formula; symmetry; case; theory; remark; result
cubic SiC; F-43m; P substituting for Si at the Si-core Lomer edge dislocation, Burgers vector 1/2⟨110⟩, line along ⟨110⟩, glide plane (001), core structure: 5/7 ring, one defect per 12.3 Å of line; HSE06 on r2SCAN geometries; "the same calculation in r2SCAN missed its lab check in Si; the crystal between the cell's cores is strongly sheared"; "binding energy to the dislocation (positive if they attract, Fermi level 0.34 eV above the valence band) 0.80 eV; binding energy to the dislocation (positive if they attract, Fermi level 2.18 eV above the valence band) 0.80 eV"
cubic InP; F-43m; In on P's site at the In core of the 30° Shockley partial, Burgers vector 1/6⟨112⟩, line along ⟨110⟩, glide plane (111), core structure: glide set, with its core atoms paired along the line, one defect per 16.7 Å of line; r²SCAN; this method missed its lab check in Si; binding energy to the dislocation (positive if they attract, charge 0) 1.19 eV
cubic Si; Fd-3m; interstitial zirconium atom at a 30° Shockley partial dislocation, Burgers vector 1/6⟨112⟩, line along ⟨110⟩, glide plane (111), core structure: glide set, with its core atoms paired along the line, one defect per 15.4 Å of line; r²SCAN; this method missed its lab check; "binding energy to the dislocation (positive if they attract, charge +1) 0.79 eV; binding energy to the dislocation (positive if they attract, charge 0) 0.99 eV"